{"compound": "MnCo2Pb", "space_group": "Fm-3m, no. 225", "method": "WC", "net spin moment [μB/atom]": 1.28}
{"compound": "Co2Pt3", "space_group": "C2/m, no. 12", "method": "MS0", "net spin moment [μB/atom]": 1.00}
{"compound": "HfFe2Al", "space_group": "Fm-3m", "method": "TM", "net spin moment [μB/atom]": 0.22}
{"compound": "RuFeP2", "space_group": "P21/m, no. 11", "system": "biaxial ε_∥ = +0.5%, (001) plane", "method": "r²SCAN-L", "net spin moment [μB/atom]": 0.09}
{"compound": "IrCo3Ag3Cu", "space_group": "P-4m2, no. 115", "method": "PBEsol", "net spin moment [μB/atom]": 0.76}
{"compound": "Hf2MnPt9", "space_group": "P4/mmm", "system": "spins alternating (001) planes", "method": "r²SCAN", "net spin moment [μB/atom]": 0.00}
{"compound": "VFeAs2", "space_group": "Pmc21, no. 26", "system": "parallel (FM) spin order", "method": "LDA", "net spin moment [μB/atom]": 0.24}
{"compound": "Fr2CuCl5", "space_group": "P4/mmm, no. 123", "system": "biaxial ε_∥ = +1.5%, (001) plane", "method": "MS0", "remark": "doubtful: the k-mesh, or the interpolation on it, may be too coarse", "net spin moment [μB/atom]": 0.16}
{"compound": "Nb3VTe8", "space_group": "P-6m2, no. 187", "method": "rVV10", "net spin moment [μB/atom]": 0.09}
{"compound": "Cs2RbCoO6", "space_group": "Fm-3m, no. 225", "method": "HSE06", "net spin moment [μB/atom]": 0.60}
{"compound": "Gd3AlO", "space_group": "P-4m2", "system": "at 3 GPa", "method": "PBEsol", "net spin moment [μB/atom]": 0.00}
{"compound": "U2BiN2", "space_group": "I4/mmm, no. 139", "system": "biaxial ε_∥ = +2.4%, (001) plane", "method": "WC", "net spin moment [μB/atom]": 0.60}
{"compound": "α-oxygen", "space_group": "C2/m, no. 12", "system": "biaxial ε_∥ = -3%, (100) plane", "method": "r²SCAN0", "net spin moment [μB/atom]": 1.00}
{"compound": "perovskite-type SmRh3B", "method": "r²SCAN", "net spin moment [μB/atom]": 0.88}
{"compound": "FeCoPt", "space_group": "Pnma, no. 62", "method": "PBEsol", "net spin moment [μB/atom]": 1.57}
{"compound": "ZrMn6GaPb5", "space_group": "P-6m2", "method": "vdW-DF-cx", "remark": "not the ground state", "net spin moment [μB/atom]": 1.01}
{"compound": "MnBBiO", "space_group": "Pmc21", "method": "LDA", "net spin moment [μB/atom]": 0.00}
{"compound": "molybdenum tetrabromide", "space_group": "C2/m, no. 12", "method": "r²SCAN", "net spin moment [μB/atom]": 0.20}
{"compound": "Fe3Au2", "space_group": "P4/mmm, no. 123", "method": "HSE06", "net spin moment [μB/atom]": 1.96}
{"compound": "UNi4In", "space_group": "F-43m, no. 216", "method": "r²SCAN", "net spin moment [μB/atom]": 0.34}
{"compound": "KUCuTe3", "space_group": "Cmcm, no. 63", "method": "HSE06", "net spin moment [μB/atom]": 0.33}
{"compound": "TaMoCo3Al3", "space_group": "Pmm2, no. 25", "method": "HSE06", "net spin moment [μB/atom]": 0.67}
{"compound": "L12 Fe3Ga", "system": "+0.75% uniaxial strain parallel to [111]", "method": "LDA (VWN)", "net spin moment [μB/atom]": 1.69}
{"compound": "Sr2LaRuO6", "space_group": "P-1", "method": "r²SCAN", "net spin moment [μB/atom]": 0.30}